First-principles data

Task: estimate the HISS result for F on O's site in amorphous InGaZnO4 (at an O site originally bonded to Ga at 1.85 Å, Ga at 1.86 Å, Zn at 2.11 Å) (remark: a learned potential made the glass; not checked against measurements; one site in one model; includes a lasting rearrangement of the glass).
Answer: transition level (+/−) below Ec 0.31 eV